DFT results

Within DFT-PBEsol, Pb2CuWO6 [#87] (uniaxial ε_[001] = +3%, ε⊥ = 0) is found to have a nearest-neighbor distance averaged over all atoms of 2.085 Å, a shortest Cu–neighbor distance in the first coordination shell of 1.946 Å and a largest Cu–ligand distance in the first coordination shell of 1.946 Å.

WMo2SnSe8 [P-6m2] (on the lattice of WMo2VSe8) was studied in PBE+D3(BJ), where its nearest-neighbor distance averaged over all atoms equals 2.578 Å and its avg. NN distance at the Sn site (6 neighbors) equals 2.743 Å.

PdNi3GeSi3 [#6] (uniaxial ε_[010] = +2%, ε⊥ = 0) was studied in DFT-PBE, where its nearest-neighbor distance averaged over all atoms equals 2.355 Å, its shortest Si–neighbor distance in the first coordination shell equals 2.273 Å and its largest Si–ligand distance in the first coordination shell equals 2.704 Å.

ordered Y3Al0.5Ga0.5N4 [#12] (using the Y6ScGaN8 cell parameters) was studied in DFT (LDA), where its nearest-neighbor distance averaged over all atoms equals 2.320 Å and its avg. NN distance at the Al site (6 neighbors) equals 2.220 Å.

Within DFT-PBEsol, PtHgO2 [#14] (uniaxial ε_[010] = +2%, ε⊥ = 0) is found to have a nearest-neighbor distance averaged over all atoms of 2.038 Å, a shortest O–neighbor distance in the first coordination shell of 2.001 Å and a largest O–ligand distance in the first coordination shell of 2.150 Å.

Within DFT-PBE, a sheet of yttrium chloride (YCl3) (biaxial strain ε∥ = +1.5%) is found to have a nearest-neighbor distance averaged over all atoms of 2.665 Å, a distance between the outermost atomic planes of 2.988 Å, a shortest Cl–neighbor distance in the first coordination shell of 2.665 Å and a largest Cl–ligand distance in the first coordination shell of 2.665 Å.

Within DFT (LDA), niobium phosphide (NbP) [#194] (using the VP cell parameters) is found to have a nearest-neighbor distance averaged over all atoms of 2.356 Å and an avg. NN distance at the Nb site (6 neighbors) of 2.356 Å.

Fe2Co2PtNi3 [P4mm] (-3% uniaxial strain along [001], other dimensions held) was studied in DFT-PBE, where its nearest-neighbor distance averaged over all atoms equals 2.473 Å, its shortest Fe–neighbor distance in the first coordination shell equals 2.441 Å and its largest Fe–ligand distance in the first coordination shell equals 2.601 Å.

Within rev-vdW-DF2, GeBiSbSe4 [#160] (using the SnBiSbSe4 cell parameters) is found to have a nearest-neighbor distance averaged over all atoms of 2.847 Å and an avg. NN distance at the Ge site (3 neighbors) of 2.698 Å.

Within DFT-PBEsol, Pb2LaNbO6 [#25] (uniaxial ε_[001] = -3%, ε⊥ = 0) is found to have a nearest-neighbor distance averaged over all atoms of 2.075 Å, a shortest Pb–neighbor distance in the first coordination shell of 2.298 Å and a largest Pb–ligand distance in the first coordination shell of 2.782 Å.

CrAu4 [#87] (uniaxial ε_[100] = +1%, ε⊥ = 0) was studied in DFT-PBE, where its nearest-neighbor distance averaged over all atoms equals 2.885 Å, its shortest Cr–neighbor distance in the first coordination shell equals 2.893 Å and its largest Cr–ligand distance in the first coordination shell equals 2.940 Å.

ordered Na0.5Li0.5BaAs [#189] (under biaxial strain of +3% in the (10-10) plane, other dimensions fixed) was studied in DFT-PBE, where its nearest-neighbor distance averaged over all atoms equals 3.132 Å, its shortest Na–neighbor distance in the first coordination shell equals 3.105 Å and its largest Na–ligand distance in the first coordination shell equals 3.896 Å.

In3Al2P2Sb3 [Imm2] (on the lattice of In3Al2As2Sb3) was studied in DFT-PBE, where its nearest-neighbor distance averaged over all atoms equals 2.675 Å and its avg. NN distance at the P site (4 neighbors) equals 2.634 Å.

CdZnSeTe [R3m] (+2.4% biaxial strain in the (10-10) plane, other dimensions held) was studied in DFT (LDA), where its nearest-neighbor distance averaged over all atoms equals 2.587 Å, its shortest Zn–neighbor distance in the first coordination shell equals 2.541 Å and its largest Zn–ligand distance in the first coordination shell equals 2.635 Å.

Within rev-vdW-DF2, tetragonal tin monoxide (under biaxial strain of +3% in the (001) plane, other dimensions fixed) is found to have a nearest-neighbor distance averaged over all atoms of 2.277 Å, a shortest Sn–neighbor distance in the first coordination shell of 2.277 Å and a largest Sn–ligand distance in the first coordination shell of 2.277 Å.

Within DFT-PBEsol, a sheet of Nb2CO2 is found to have a nearest-neighbor distance averaged over all atoms of 2.102 Å, a distance between the outermost atomic planes of 4.619 Å, a lattice parameter a of 3.103 Å and an avg. NN distance at the Nb site (6 neighbors) of 2.133 Å.